First-principles data

Task: estimate the r²SCAN result for HfO2 in the tetragonal P42/nmc structure with Ba replacing 3.12% of the cations, charge-balanced by vacancies on 1.56% of the O sites (lattice-matched to the polar phase's (111) plane under -3% biaxial strain, own minimum-energy orientation, cation disorder from a single Hf31BaO63 SQS) (remark: not checked against measurements; the tetragonal cell is distorted, and is tetragonal only on average).
Answer: mean optical permittivity 4.68

Q: What does r2SCAN+rVV10 give for RuO4 on 2×1-reconstructed Si0.5Ge0.5(100) with both atoms of each dimer capped by one Cl (coverage 0.82 × 10¹⁴ cm⁻², molecular state) (remark: one random arrangement of the alloy; at best metastable, as a reacted form is lower in r2SCAN+rVV10; a bond of the surface opens)?
A: The shortest bond from adsorbate O to surface Si is 1.68 Å and the largest change in Ru-O bond length on adsorption is 0.230 Å.